{"formula": "In-Ga-Zn oxide (amorphous, 4:1:1 metal atomic ratio)", "case": "O atom (neighbours In at 2.02 Å (which has 5 O), In at 2.03 Å (6 O), Zn at 2.09 Å (5 O); 3.99 Å from the defect) at an O vacancy (charge +2; the missing O was bonded to 4 In; nearest metals In at 2.0 Å, In at 2.6 Å, In at 2.6 Å, In at 2.7 Å and In at 3.6 Å)", "xc": "LAK ΔSCF on r2SCAN geometries", "remark": "not checked against measurements; a learned potential made the glass; includes a lasting rearrangement of the glass; without the cell's charged background, about 0.2 eV higher per unit of positive charge", "O 1s core-level binding energy shift relative to the O average in the defect-free film [eV]": -0.76}
{"formula": "a-Al2O3 on a-InGaZnO4", "case": "O atom (bonded to 1 H at 0.97 Å, 1 Zn at 2.04 Å and 2 In at 2.27 to 2.36 Å; bonded to the added H; 7.0 Å into the amorphous InGaZnO4 from the interface) at an O vacancy with added 2 H (charge +4; 6.3 Å into the amorphous InGaZnO4 from the interface) in a stack", "xc": "HSE06 ΔSCF", "remark": "atoms' shifts narrowly missed their lab check; one small model of the interface; includes a wider rearrangement of the stack; an unsure alignment; the passivant doesn't stay bonded at the defect", "O 1s BE shift (reference: mean peak position inside the amorphous InGaZnO4, defect absent) [eV]": 2.13}
{"formula": "a-Al2O3 on a-In3GaZn2O8", "case": "O atom (bonded to 3 Al at 1.79 to 1.92 Å; 2.7 Å from the defect's centre; 5.4 Å into the amorphous Al2O3 from the other interface) at an O vacancy with added F (charge +1; 5.1 Å into the amorphous Al2O3 from the interface) in a stack", "xc": "PBEsol ΔSCF on HSE06 geometries", "remark": "atoms' shifts narrowly missed their lab check; one small model of the interface", "defect-induced shift in the O 1s binding energy of the same atom [eV]": 0.75, "ΔE_B^initial(O 1s) vs. the same atom without the defect [eV]": 0.83, "contribution of final-state screening to the oxygen 1s XPS shift compared with the same atom without the defect [eV]": -0.08}
{"formula": "amorphous SiO2 surface at a coverage of 4.1 OH per nm²", "case": "O atom (bonded to C and Hf; one of 4 alike) of intact adsorbed Hf(OEt)4, adsorbate coverage of 0.34 per nm²", "xc": "PBEsol ΔSCF on r2SCAN+rVV10 geometries", "remark": "not checked against measurements; one small patch, and a learned potential made the glass; the surface is metastable, as it has a lower form; at best metastable, as a reacted form is lower", "core-level O 1s binding-energy shift (relative to O bonded to C and Hf in gaseous Hf(OEt)4, a mean over 4 such atoms) [eV]": 0.11}
{"formula": "a-HfO2 on a-Al2O3", "case": "O atom (bonded to 1 H at 0.97 Å, 1 Al at 1.80 Å and 1 Hf at 2.15 Å; bonded to the added H; 0.5 Å into the amorphous HfO2 from the interface) at an O vacancy with added H (charge +3; 1.2 Å into the amorphous HfO2 from the interface) in a stack", "xc": "HSE06 ΔSCF", "remark": "atoms' shifts narrowly missed their lab check; one small model of the interface; includes a wider rearrangement of the stack; atoms move off their sites; the passivant doesn't stay bonded at the defect", "O 1s BE shift (reference: mean peak position inside the amorphous HfO2, defect absent) [eV]": 2.26}
{"formula": "monoclinic HfO2(010) between platinum(111) electrodes", "case": "O atom (bonded to 3 Hf at 1.98 to 2.17 Å; 3.7 Å from the defect's centre; 4.4 Å into the monoclinic HfO2(010) from the electrode's outer plane) at C on O's site (1.3 Å outside the electrode's outer plane) in a stack", "xc": "PBEsol ΔSCF on r2SCAN geometries", "remark": "atoms' shifts narrowly missed their lab check; one small model of the interface; atoms move off their sites", "defect-induced shift in the O 1s binding energy of the same atom [eV]": 0.26, "ΔE_B^initial(O 1s) vs. the same atom without the defect [eV]": 0.30, "contribution of final-state screening to the oxygen 1s XPS shift compared with the same atom without the defect [eV]": -0.04}
{"formula": "a-ZrO2 on a-Al2O3", "case": "O atom (bonded to 3 Zr at 2.00 to 2.58 Å; 2.4 Å from the defect's centre; 5.4 Å into the amorphous ZrO2 from the other interface) at interstitial H (charge -1; 5.2 Å into the amorphous ZrO2 from the interface) in a stack", "xc": "HSE06 ΔSCF", "remark": "atoms' shifts narrowly missed their lab check; one small model of the interface; includes a wider rearrangement of the stack", "O 1s BE shift (reference: mean peak position inside the amorphous ZrO2, defect absent) [eV]": -0.54}
{"formula": "amorphous In-Ga-Zn oxide (In:Ga:Zn = 10:1:1)", "case": "O atom (neighbours Zn at 2.06 Å (which has 5 O), In at 2.10 Å (5 O), In at 2.17 Å (6 O), In at 2.19 Å (6 O)), defect-free, quenched sample 5", "xc": "HSE06 ΔSCF on r2SCAN geometries", "remark": "not checked against measurements; a learned potential made the glass", "O 1s core-level binding energy shift relative to the O average in the defect-free film [eV]": -0.09}